compound	space group	method	result
PdClF	Pmn2$_1$, no. 31	r²SCAN	formation energy from the elements -0.97 eV/atom
Fe$_2$LuO$_4$	Pm, no. 6	r2SCAN+U	calculated density 7.46 g/cc; energy relative to competing phases 27 meV/atom